First-principles data

- Al7PAs6 (space group R3m, no. 160), uniaxial [0001] strain of -1.2%: PET-OMat-S (machine-learned potential) energy relative to the unstrained cell 1.325 meV/atom, uniaxial stress, positive in tension -1.524 GPa
- NbW3 (space group Pm-3m, no. 221): PBE density of states within about 0.2 eV of the Fermi level 1.449 states/eV per atom, mean Fermi velocity 3.279 10⁵ m/s, Drude plasma energy (mean over directions) 7.450 eV, resistivity times mean free path, ρλ (mean over directions) 4.806 10⁻¹⁶ Ω m²
- GaInAsSb (space group P3m1, no. 156), with the lattice vectors of InGaPSb: optB86b-vdW density of states within about 0.2 eV of the Fermi level 0.067 states/eV per atom
- Zr2CN (space group C2/m, no. 12), uniaxial [010] strain of -2.4%: LDA lattice constant a 12.26 Å, lattice constant b 3.130 Å, lattice constant c 7.812 Å, density 7.256 g/cm³, mean distance to the nearest neighbour 2.254 Å, shortest distance from C to its first shell of neighbours 2.242 Å